Calculated properties

[r2SCAN+rVV10] a-C₀.₄₃Si₀.₃₁H₀.₂₆ (mass density 1.889 g cm⁻³) (remark: a learned potential made the glass; this method failed its lab check; its conductivities tend to be low): 100 K thermal conductivity by the Allen-Feldman (AF) method = 0.311 W/m·K, 150 K thermal conductivity by the Allen-Feldman (AF) method = 0.469 W/m·K, 200 K thermal conductivity by the Allen-Feldman (AF) method = 0.582 W/m·K, 250 K thermal conductivity by the Allen-Feldman (AF) method = 0.661 W/m·K, 400 K thermal conductivity by the Allen-Feldman (AF) method = 0.791 W/m·K, 500 K thermal conductivity by the Allen-Feldman (AF) method = 0.831 W/m·K
[r2SCAN+rVV10] a-As₃₉Se₅₂Te₉ (remark: a learned potential made the glass; this method failed its lab check; its conductivities tend to be low): Allen–Feldman (AF) thermal conductivity at room temperature = 0.149 W/m·K, α(300 K) = 0.110 mm²/s